{"formula": "LaMnNbO₆Sr (101̄) surface", "sg": "Pc", "xc": "DFT (r2SCAN)", "surface energy per unit area [J m-2]": 1.18}
{"formula": "As₃Dy₄S (100) surface", "sg": "I4/mmm", "xc": "DFT (r2SCAN)", "surface energy per unit area [J m-2]": 0.73}
{"formula": "Lu2Ni3Si", "sg": "P63/mmc", "case": "(10-11) surface, no spin", "xc": "DFT (r2SCAN)", "surface energy per unit area [J m-2]": 1.82}
{"formula": "Ca2Pd3Cu", "sg": "R-3m", "case": "(12-32) surface", "xc": "DFT (r2SCAN)", "surface energy per unit area [J m-2]": 1.22}
{"formula": "LiCu₂TaSe₄ (lithium copper tantalum selenide)", "sg": "P4̄2m", "case": "(001)-oriented surface", "xc": "DFT (r2SCAN)", "remark": "may be polar", "surface energy per unit area [J m-2]": 0.51}
{"formula": "CaLa₂Se₄ (calcium lanthanum selenide)", "sg": "I4̄2d", "case": "(213)-oriented surface", "xc": "r2SCAN+rVV10", "surface energy per unit area [J m-2]": 0.81}
{"formula": "Ti₄ZnN₂ (titanium zinc nitride)", "sg": "Cmcm", "case": "(130)-oriented surface", "xc": "DFT (r2SCAN)", "surface energy per unit area [J m-2]": 1.91}
{"formula": "PSiY₂ (101) surface", "sg": "Cmcm", "xc": "r2SCAN+rVV10", "surface energy per unit area [J m-2]": 1.11}
{"formula": "α-O₈V₂Zn₃ (131) surface", "xc": "DFT (r2SCAN)", "surface energy per unit area [J m-2]": 0.69}
{"formula": "Cu₂InSSe₂ (201) surface", "sg": "C2/m", "xc": "DFT (r2SCAN)", "surface energy per unit area [J m-2]": 0.31}
{"formula": "Y₂InGe₂ (yttrium indium germanide)", "sg": "Cmmm", "case": "(150)-oriented surface", "xc": "DFT (r2SCAN)", "surface energy per unit area [J m-2]": 0.82}
{"formula": "Y₃GaC (yttrium gallium carbide)", "sg": "Pm3̄m", "case": "(100)-oriented surface", "xc": "DFT (r2SCAN)", "surface energy per unit area [J m-2]": 1.19}